Calculated properties

Al (Fm-3m), interstitial He (He(i)) diffusion by RPBE on rescaled r2SCAN geometries (remark: not checked against measurements) -> classical energy barrier to three-dimensional migration (no ZPE) 0.11 eV, migration energy Em for three-dimensional diffusion including r2SCAN ZPE 0.07 eV